Computed values

When HI adsorbed on Al/Ni-terminated NiAl(110) precovered with 4.3 I per nm² (0.94 nm² cell) is calculated with RPBE//rev-vdW-DF2 (remark: the same calculation in rev-vdW-DF2 missed its lab check on clean surfaces), the adsorption energy (negative values indicate binding) is 0.17 eV. We ran r2SCAN+rVV10 on Nb(B) in h-BN (P63/mmc) and found that its d_min(Nb–N), q = -1 is 1.99 Å, its Δr(Nb) from the lattice site, q = -1 is 1.39 Å, its d_min(Nb–N), q = -2 is 2.03 Å and its Δr(Nb) from the lattice site, q = -2 is 1.44 Å. We ran transition-state theory on r2SCAN+rVV10 on the reaction O-H* + Hf(MeCp)2Me(OMe) → O-Hf(MeCp)2Me* + MeOH (Hf(MeCp)2Me(OMe) = methoxo(methyl)bis(methylcyclopentadienyl)hafnium) at a full inhibitor layer of acetic acid (bound by AcOH + OH* → C2H3O2* + H2O; 3.4 per nm²) on a-SiO2 with an OH site density of 4.1 sites/nm² (1.45 nm² cell, gas at 10 Pa) (remark: not checked against measurements; a spectator ligand has slipped on or left its metal; from a constrained structure, not a true saddle; one patch of a glass that a learned potential made; the slab has a lower form; with estimated vibrations) and found that its log10 of the net rate per site in s⁻¹ at 150 °C, for this reaction in the absence of competing ones is -19.8, its log10 of the net rate per site in s⁻¹ at 250 °C, for this reaction in the absence of competing ones is -16.9 and its log10 of the net rate per site in s⁻¹ at 350 °C, for this reaction in the absence of competing ones is -15.0. When the reaction 1/2 F2(g) → F(surface) on initially clean Mo(100) after adsorption of 7.6 F atoms per nm² (0.79 nm² cell) is calculated with rev-vdW-DF2//r2SCAN+rVV10 (remark: r2SCAN+rVV10 missed its lab check; r2SCAN+rVV10's magnetism here may be an artefact), the mean ΔE_rxn from zero up to this coverage is -4.33 eV and the average ΔE of reaction over the coverage range from 5.1 per nm² to the present coverage is -4.32 eV. When the dissociation of TiBr4* into TiBr3* and Br* on the Si-terminated C54 TiSi2(111) surface precovered with 17.6 Ti atoms/nm² (1.36 nm² cell) is calculated with harmonic transition-state theory on rev-vdW-DF2 (remark: this method missed its lab check on clean surfaces' barriers; may be too fast, as any rise to the separated fragments isn't counted), the log10 of the reactive sticking probability at 300 °C is 0.0. We ran ωB97M-V without VV10//ωB97X-D3(BJ) on gaseous WSF (name: fluorosulfidotungsten) (remark: not checked against measurements) and found that its mean static electronic polarizability ⟨α⟩ is 9.46 Å^3. When the MoO2Cl2 adsorption complex on clean W(110) (coverage 0.88 per nm², reacted: split into MoO2Cl (on W) and Cl (on W), 1 Mo-Cl bond opened) is calculated with vdW-DF2 (remark: the same calculation in r2SCAN+rVV10 missed its lab check; other products may be lower), the reactive chemisorption energy, gas-phase reference (negative = exothermic) is -3.73 eV. When an O atom (bonded to 2 In and 1 Zn; 3.02 Å from the defect) at an O vacancy (charge 0; the missing O was bonded to 2 In and 1 Ga; nearest metals In at 1.5 Å, In at 2.0 Å, Ga at 2.9 Å, Ga at 3.2 Å and In at 3.2 Å) in reduced-density amorphous InGaZnO4 (ρ = 5.53 g cm⁻³) is calculated with LAK on r2SCAN geometries (remark: such values missed their lab check; a learned potential made the glass), the nuclear quadrupole coupling constant C_Q of ¹⁷O is 4.82 MHz. We ran r2SCAN with a full core hole on an O atom (neighbours In at 2.06 Å (which has 5 O), In at 2.10 Å (5 O), In at 2.13 Å (5 O); 2.61 Å from the defect) at an O vacancy (charge 0; the missing O was bonded to 2 In and 2 Ga; nearest metals Ga at 1.5 Å, Ga at 1.7 Å, In at 2.3 Å, In at 2.4 Å and Ga at 3.4 Å) in amorphous 4:1:1 indium-gallium-zinc oxide (1 eV broadening, energy scale calibrated to ZnO's measured peak) (remark: not checked against measurements; a learned potential made the glass; the structure isn't a minimum in HSE06) and found that its oxygen K-edge photoabsorption cross section at peak 1 of 2 is 0.90 Mb and its O K-edge XANES peak height (absolute cross section, 2nd of 2 peaks) is 0.68 Mb. When Fe(Mg) in magnesium oxide (MgO) is calculated with r2SCAN with HSE06 band edges (remark: this method missed its lab check), the lowest stable charge state is -1 e. When the reaction CH3C(O)CHC(CH2)O* → CH3C(O)CHCCH2* + O* on Sc/Si-terminated ScSi(010) (axes c < a < b) is calculated with r2SCAN+rVV10//rev-vdW-DF2 (remark: not checked against measurements; the program warned about an electronic state), the reaction energy relative to isolated adsorbed species, without coadsorbate interactions is 0.00 eV. When Tc(Si) in Si (charge -1, atom: Si with 1 Tc at 2.33 Å and 3 Si at 2.36 Å, 2.3 Å from the defect) is calculated with HSE06 ΔSCF on r2SCAN geometries (remark: such values missed their lab check; one k-point can split like atoms by about 0.3 eV; the frozen core may make Si's shifts 10 to 20% too large), the ΔEB(Si 2p) relative to the perfect crystal is -0.88 eV. When the etch step *GeF2 + HCl(g) → *GeF2-Cl + H (on 1 O) (HCl splitting its H-Cl bond) on fluorinated rutile GeO2(110), with 5.6 terminal F and 5.6 bridging F per nm² (at a site with one Ge that starts bonded to O at 1.84, O at 1.84, O at 1.86, O at 1.86, F at 1.92 and F at 1.92 Å, 1.07 nm² cell) is calculated with rev-vdW-DF2//r2SCAN+rVV10 (remark: not checked against measurements; other bonds change too; sensitive to the slab's thickness; the product isn't quite the equation's), the backward barrier is 0.11 eV. When gaseous Ni(O2CH) (name: (formato)nickel) is calculated with B2GP-PLYP-D3(BJ)//ωB97X-D3(BJ) (remark: not checked against measurements; a ground state's spin is unsure), the AEA is 0.89 eV and the first VDE of the corresponding monoanion is 1.34 eV. When one added water molecule (whole or as two hydroxyls) in amorphous Ga-Zn oxide (Ga:Zn = 2:1) (at a site beside a void where it rests at charge 0 as two hydroxyls, with O bonded to Ga at 1.88 Å, Ga at 1.95 Å, and O bonded to Ga at 1.83 Å) is calculated with HSE06 (remark: a learned potential made the glass; not checked against measurements, and a related check on crystals missed; one site in one model; includes a lasting rearrangement of the glass), the energy of the dissociated state (two OH groups) relative to the molecular state is -0.41 eV. When RhCl(CO)2 + SiH4 → RhH(SiH3)Cl(CO)2 (gas phase, oxidative addition) is calculated with CCSD(T)//ωB97X-D3(BJ) (remark: the same calculation in ωB97M-V missed its lab check on activation energies; a lower saddle may exist; its basis overbinds saddles with such heavy atoms, so the barrier is probably too low), the singlet TS enthalpy at 298 K with respect to the isolated reactants (step 2 of 2) is -69.8 kJ mol⁻¹. When a free-standing wurtzite (P6_3mc) ZnO(0001) slab with 3 cation layers (bare, faces named by its polarization as cut) is calculated with r2SCAN on r2SCAN+rVV10 geometries (remark: not checked against measurements; the film left that phase as it relaxed, and what it became depends on the search), the surface excess energy per unit area relative to the parent crystal, averaged over both sides is 1.030 J/m², the E − E_bulk(wurtzite, P63mc) is 387.6 meV per cation and the vacuum level (VL) offset of the +P face with respect to the −P face is -0.01 eV. When the gas-phase dissociation Ru(OMe)3⁻ → Ru(OMe)2⁻ + OCH3 is calculated with ωB97M-V//ωB97X-D3(BJ) (remark: not checked against measurements; a ground state's spin is unsure), the energy of dissociation at 0 K is 2.57 eV. We ran r2SCAN on a C(O)-N(O) pair in hafnium zirconium oxide (HfZrO4) (Pc) (polar orthorhombic phase, Hf and Zr in alternate (001) planes, charge -1, on the O site with 2 Hf at 2.12 to 2.24 Å and 2 Zr at 2.15 to 2.26 Å and the O site with 2 Zr at 2.04 to 2.16 Å and 1 Hf at 2.13 Å) (remark: such values missed their lab check, which had only other elements) and found that its Zr 3d XPS binding energy shift from the pristine host (initial-state approximation, one atom 2.3 Å away from the defect center) is -0.50 eV, its Zr 3d XPS binding energy shift from the pristine host (initial-state approximation, one atom 2.4 Å away from the defect center) is -0.52 eV, its Zr 3d XPS binding energy shift from the pristine host (initial-state approximation, one atom 2.7 Å away from the defect center) is -0.56 eV and its Zr 3d XPS binding energy shift from the pristine host (initial-state approximation, one atom 2.9 Å away from the defect center) is -0.48 eV. We ran rev-vdW-DF2 on the band of the O-H stretch of hydrogen-bonded OH bonded to two Al (one mode per cell) at the reacting site after the step O-MoF5* + H2O → O-MoF4(OH)* + HF (earlier: MoF6 binds at O-H and loses F as HF) on hydroxyl-terminated α-Al2O3(0001) (15.3 μ-OH/nm²) (1.4 nm² cell) (remark: such values missed their lab check in r2SCAN+rVV10; the product may have lower forms) and found that its harmonic frequency is 3600 1/cm. When polar orthorhombic (Pca21) ZrO2 with Lu on 6.25% of the cation sites and Ta on 6.25% of the cation sites (stress-free, one quasi-random Zr28Lu2Ta2O64 cell, lowest unconstrained path found for polarization reversal in 32 formula units) is calculated with r2SCAN (remark: not checked against measurements; its saddle is one of uniform reversal), the transition-state energy for polarization switching, relative to the initial polar state is 35.4 meV per formula unit. When Nb4AlC3 MAX phase (r2SCAN structure) is calculated with r2SCAN + Boltzmann transport with a constant mean free path (remark: not checked against measurements), the relative resistivity change in a transverse magnetic field (orbital effect, averaged over three axes, B times mean free path of 100 T nm) is 1.7 %, the relative resistivity change in a transverse magnetic field (orbital effect, averaged over three axes, B times mean free path of 1000 T nm) is 45 %, the relative resistivity change from orbital motion in a longitudinal magnetic field, averaged over three axes at Bℓ = 100 T nm is 0.78 % and the relative resistivity change from orbital motion in a longitudinal magnetic field, averaged over three axes at Bℓ = 1000 T nm is 9.9 %. When the gas-phase electron-impact dissociative ionization MnCl(CO)5 + e⁻ → Cl⁺ + Mn(CO)5 + 2e⁻ is calculated with PBE0-D3(BJ)//ωB97X-D3(BJ) (remark: not checked against measurements; the double hybrid and the other functionals disagree), the thermochemical reaction threshold ΔE(0 K) is 16.03 eV. We ran HSE06 on r2SCAN geometries on a Ga atom (neighbours O at 1.86, 1.95, 2.04 and 2.20 Å; nearest metal In at 2.90 Å; 1.87 Å from the defect) with the most spin in its sphere at an O vacancy holding one H (charge 0; as H on metal; the missing O was bonded to 2 In and 1 Ga; nearest metals In at 1.8 Å, Ga at 1.9 Å, In at 2.4 Å, Ga at 3.2 Å and Ga at 3.3 Å) in amorphous In-Ga oxide (In:Ga = 1:2) (remark: not checked against measurements; a learned potential made the glass; it may ionize in a larger cell; this method's Ga and In couplings were 30 to 70% too small in two measured radicals; the isotropic part lacks core polarization; this form is never the stable one in HSE06) and found that its isotropic ⁶⁹Ga hyperfine interaction A_iso is 2625 MHz, its smallest-magnitude principal component of the ⁶⁹Ga HFC tensor is 2570 MHz, its intermediate-magnitude principal value of the ⁶⁹Ga hyperfine tensor is 2571 MHz and its principal ⁶⁹Ga HFCC (largest in magnitude) is 2734 MHz. We ran transition-state theory on optB88-vdW//r2SCAN+rVV10 on the reaction Ru(EtCp)(dmpd) → Ru(dmpd)* + EtCp* (Ru(EtCp)(dmpd) = (2,4-dimethylpentadienyl)(ethylcyclopentadienyl)ruthenium) at a full inhibitor layer of pyridine (bound by pyridine → C5H4N* + ½ H2; 4.5 per nm²), less one molecule per cell, on bare TiN(100) (1.78 nm² cell, gas at 10 Pa) (remark: not checked against measurements; from a constrained structure, not a true saddle; its electronic state is in doubt; the final products' energy is unknown; with estimated vibrations) and found that its log10 of the net rate per site in s⁻¹ at 150 °C, for this reaction in the absence of competing ones is -65.1, its log10 of the net rate per site in s⁻¹ at 250 °C, for this reaction in the absence of competing ones is -52.9 and its log10 of the net rate per site in s⁻¹ at 350 °C, for this reaction in the absence of competing ones is -44.6. We ran RPBE + dilute-defect thermodynamics with r2SCAN vibrations on Va(Li) in Al3Li intermetallic (Pm-3m) (remark: the same calculation in r2SCAN missed its lab check on diffusion in compounds) and found that its log10 of the equilibrium defect concentration per lattice site at 400 °C in the stoichiometric crystal is -4.6, its log10 of the equilibrium defect site fraction (per lattice site) at 400 °C, 0.2 at.% Al excess is -4.6 and its log10 of the equilibrium defect site fraction (per lattice site) at 400 °C, 0.2 at.% Li excess is -4.7. We ran ωB97X-D3(BJ) on gaseous SiF4(thf) (name: tetrafluoro(tetrahydrofuran)silicon) and found that its shortest central atom–ligand distance d(Si–F) is 1.583 Å, its maximum Si–F distance (central atom to ligand) is 1.596 Å, its R_Si–O is 2.236 Å, its minimum F-Si-F angle is 100 °, its largest F–Si–F bond angle is 118 ° and its minimum bond angle θ(F–Si–O) is 79 °. When the conversion of surface-bound H2 to 2 H adatoms on the Rh(111) facet with an EtCp surface density of 2.5 per nm² (1.57 nm² cell) is calculated with optB88-vdW//rev-vdW-DF2 (remark: the same calculation in rev-vdW-DF2 missed its lab check on clean surfaces' barriers), the reverse reaction barrier with respect to separately adsorbed products is 0.74 eV and the TS energy vs. gas-phase reactant is 0.06 eV. When adsorbed SiClF3 on Si-terminated CoSi2(111) is calculated with RPBE//rev-vdW-DF2 (remark: the same calculation in rev-vdW-DF2 missed its lab check), the adsorption energy (negative values indicate binding) is 0.12 eV and the ΔEf [HF(g)/SiH4(g)/HCl(g)/H2(g) reference] is -4.04 eV. When Cu(Hf) in monoclinic HfO2 (net spin 1 μB at charge -2 and 0 μB at charge -3) is calculated with HISS (remark: this method missed its lab check), the ε(2-/3-) − Ev is 4.97 eV and the Ec − ε(2-/3-) is 1.61 eV. When Ti-doped monoclinic ZrO2 (P21/c) with 18.8% of cation sites substituted (stress-free, one quasi-random Zr26Ti6O64 cell) is calculated with HSE06 (remark: not checked against measurements), the one third of the trace of the optical dielectric tensor is 4.70. We ran PBEsol on r2SCAN geometries on Sb on N's site at the extrinsic stacking fault on (0001) in GaN (P63mc) (charge 0) (remark: not checked against measurements) and found that its E_seg at the site nearest the fault plane, negative for binding is -0.080 eV and its E_seg at the most stable site near the fault, negative for binding is -0.109 eV.